First-principles data

| Crystal | Case | Theory | Remark | Infrared intensity (per cell, field normal to the surface) [km/mol] |
|---|---|---|---|---|
| a-SiO2 terminated by OH at an areal density of 4.1 nm⁻² | band of the antisymmetric Si-O stretch of O bonded to two Si (mixed with the bend of OH bonded to Si; one mode per cell) at the reacting site before the step O-H* + O-SiMe2(NMe2)* → (O)2SiMe2* + HNMe2 (earlier: SiMe2(NMe2)2 binds at O-H and loses NMe2 as HNMe2), 1.5 nm² cell | r²SCAN+rVV10 | not checked against measurements; one small patch, and a learned potential made the glass | 140 |